Computed values

titanium vanadium gallium silicide TiV11Ga3Si (Cm), (31-2) surface plane by PBEsol -> surface energy γ 2.51 J/m²
titanium iron ruthenium phosphide Ti3FeRu2P3 (Amm2) by r2SCAN+rVV10 -> volume per atom 13.2 Å^3/atom
potassium ruthenium hydride KRuH3 (P6_3/mmc) by r²SCAN -> volumetric mass density 3.44 g/cm³, cohesive energy per atom 2.98 eV atom⁻¹
Tl6Se3I (P21/m) by r2SCAN+rVV10 -> formation energy -0.42 eV atom⁻¹
NiAs-type aluminium phosphide (P6_3/mmc) by linear response in r2SCAN -> λ_e-ph 0.28
magnesium gallium nitride Mg3GaN3 (P2/m) by HSEsol -> computed energy gap 2.78 eV
BaSrGaTaO6 (F-43m) by PBE0 -> computed energy gap 6.36 eV
copper gold gallium telluride CuAuGa2Te4 (Pc) by HSE06 -> computed energy gap 0.93 eV
yttrium niobium oxide YNb3O6 (P-62m) by HSE06 -> computed energy gap 1.94 eV
strontium yttrium titanium oxide SrYTi2O6 (Pc) by r2SCAN+U -> volume per atom 11.8 Å^3/atom
strontium silver silicide SrAg2Si2 (I4/mmm), (101) surface plane by r²SCAN -> workfunction 2.43 eV
GeSbSe (Pnna), temperature: 600, bands: hse06, carriers: electrons, doping: 19 by perturbation theory (r2SCAN) -> AMSET input high-frequency relative permittivity 10.3
strontium aluminum tungsten oxide Sr4Al6WO16 (I-4) by r²SCAN -> formation energy -3.22 eV atom⁻¹
Ca-Y-Pd compound Ca7YPd8 (Pm-3m) by r²SCAN -> volume per atom 21.5 Å^3/atom
InSnSe3 (R-3) by HSE06 -> computed lowest direct bandgap 1.32 eV
hafnium platinum indium antimonide Hf2Pt2InSb (I-42d) by r²SCAN -> volume per atom 21.2 Å^3/atom
Ti2GeO6 (I4_1/amd) by r²SCAN -> r2SCAN high-frequency relative permittivity 5.23
silver gallium phosphide AgGaP4 (P4_1), temperature: 300 by Boltzmann equation in PET-MAD, on a structure that the potential relaxed and DFT didn't -> wave-like tunneling fraction of κ_L at 300 K from the Boltzmann transport equation with a machine learning potential 2.06 %, four-phonon scattering rate normalized to the total rate for heat-carrying phonons at 300 K (BTE with MLP force constants) 6.1 %, mean free path above which phonons carry half of the heat at 300 K (Boltzmann transport, machine-learned potential) 139.0 nm, κ_L along a at 300 K (MLIP, BTE) 5.11 W/m-K, MLIP-based phonon thermal conductivity in the b direction at 300 K from Boltzmann transport theory 5.11 W/m-K, κ_L,c(300 K) from MLIP + phonon BTE 4.13 W/m-K
niobium technetium nickel boride Nb5TcNi2B6 (Cm), (31-1) surface plane, no spin by r²SCAN -> surface energy γ 3.07 J/m²
mercury beryllium iodide HgBe4I10 (P1), temperature: 300 by Boltzmann equation in PET-MAD, on a structure that the potential relaxed and DFT didn't -> orientationally averaged κ_ph at T = 300 K from the BTE with MLIP force constants 0.23 W/m-K, largest principal value of the lattice thermal conductivity tensor at 300 K (machine learning interatomic potential, phonon BTE) 0.30 W/m-K, min. principal κ_L (300 K, BTE, MLIP) 0.16 W/m-K, max-to-min anisotropy ratio of the phonon thermal conductivity at 300 K from BTE calculations with a machine-learned force field 1.92, average lattice thermal conductivity without isotope scattering at 300 K from the Boltzmann transport equation with a machine-learned interatomic potential 0.23 W/m-K, mode-averaged relative phonon linewidth ⟨Γ/ω⟩ (MLFF + BTE, 300 K) 4.80 %
Bi3Ti3O11 (Pn-3), (100) surface by PBEsol -> surface energy γ 0.75 J/m²
CuPS (P31) by r2SCAN+rVV10 -> shear elastic modulus 46 GPa, E 118 GPa
KHf2SbS6 (P-31m) by r2SCAN+rVV10 -> shear elastic modulus 18 GPa, E 44 GPa
Tl3MoNF5 (P1) by r2SCAN+U -> volumetric mass density 7.14 g/cm³, ΔE vs. competing phases 75 meV per atom
CsAg3Hg2SnAs4Se12 (P-42c) by Boltzmann equation in r2SCAN+rVV10 -> ratio of coherence conductivity κ_c to total lattice thermal conductivity κ_L at 300 K (BTE with the r2SCAN functional) 52.00 %, mean relative phonon linewidth at 300 K (BTE, r2SCAN) 4.70 %
Ta-Mo compound TaMo (Cmmm) by the Boltzmann equation for a metal (on r2SCAN's electron-phonon coupling, with PBEsol's spin-orbit correction) -> electron mean free path λ at 300 K (r2SCAN, with any SOC correction) 13.5 nm, intrinsic (phonon-limited) resistivity ρ at 300 K 7.20 μΩ-cm, r2SCAN resistivity of a square wire of width 8 nm at 300 K, including any spin-orbit correction 14.0 μΩ-cm, Drude momentum relaxation time of electrons at 300 K in r2SCAN, with any spin-orbit coupling correction included 16.9 fs, ratio of worst-direction to best-direction resistivity in r2SCAN, after any SOC correction 1.78, ρ_ph(300 K) along the best-conducting direction (r2SCAN, SOC-corrected where applicable) 5.71 μΩ-cm
Rb4Hf4Ge3O16 (P1), gap: HSE06, wavelength: 420, thickness: 500 by r2SCAN with independent particles and HSE06's gap -> variation of the optical absorption onset with polarisation 0.09 eV, α at λ = 420 nm 0.00 per μm, maximum theoretical power conversion efficiency (PCE) of a solar absorber layer 500 nm thick 0.0 %, ε_∞ (IPA) 2.64, Abbe number V_d 42.7
sodium nickel silicide Na4Ni2Si19 (P4_232) by HSE06 -> computed energy gap 0.00 eV
lanthanum aluminum iodide La2AlI3 (P-3m1) by r²SCAN -> volumetric mass density 4.88 g/cm³, ΔE vs. competing phases 1 meV per atom, cohesive energy per atom 3.94 eV atom⁻¹, density of states at the Fermi energy 0.21 per eV per atom
Ti4GeSi3 (P2_1/m) by isotropic Eliashberg theory in r2SCAN -> isotropic Eliashberg T_c 0.0 K
Mo2O5F2 (Cm) by r2SCAN+rVV10 -> volume per atom 13.4 Å^3/atom
zinc metagermanate ilmenite, temperature: 300, bands: hse06, carriers: electrons, doping: 19 by strained cells' stresses (r2SCAN) -> longitudinal modulus used as AMSET input 279 GPa